Simulation summary

SnGeBi4Se8, sheet, +1% biaxial strain in its plane
functional: r²SCAN+D3(BJ)
remark: doubtful
ionization potential (IP): 5.83 eV

cubic CoRu2Sb (space group Fm-3m, No. 225), under biaxial strain of +3% in the (111) plane, other dimensions fixed
functional: rVV10
net magnetic moment μ: 0.67 μB per atom

orthorhombic Rh2Ni3 (space group Immm, No. 71)
functional: BEEF-vdW
theoretical electronic band gap: 0.00 eV

rhombohedral Bi2PS (space group R-3m, No. 166)
functional: GGA-PBEsol
remark: doubtful
mean density of states in a window of roughly ±0.2 eV centred on E_F: 0.412 states/eV per atom

hexagonal YPd2Sb (space group P6_3/mmc, No. 194)
functional: r²SCAN
mean density of states in a window of roughly ±0.2 eV centred on E_F: 0.573 states/eV per atom

orthorhombic WMoC (space group Pca2_1, No. 29)
functional: GGA-PBEsol
V/N: 12.2 Å^3/atom

Fr2PdH4 (space group I4/mmm)
functional: GGA-PBEsol
effective mass of electrons: 0.55 mₑ

tetragonal YCu4Al2 (space group I4/mmm, No. 139), (001) in-plane biaxial strain of -3.6%
functional: r²SCAN
mean density of states in a window of roughly ±0.2 eV centred on E_F: 0.358 states/eV per atom
energy relative to the unstrained structure: 38.98 meV/atom
mean in-plane stress σ_∥ (positive = tensile): -12.34 GPa

cubic Rb3PoF (space group Pm-3m, No. 221)
functional: B1WC
theoretical electronic band gap: 2.57 eV

tetragonal BaMg2LaFe (space group P4/mmm, No. 123), (001) in-plane biaxial strain of +2%
functional: LAK
mean density of states in a window of roughly ±0.2 eV centred on E_F: 0.806 states/eV per atom

orthorhombic FePt2Pd (space group Pmmm, No. 47)
functional: rVV10
K_0: 195 GPa

tetragonal Sc5GaP6 (space group P4/mmm, No. 123)
functional: GGA-PBEsol
theoretical electronic band gap: 0.00 eV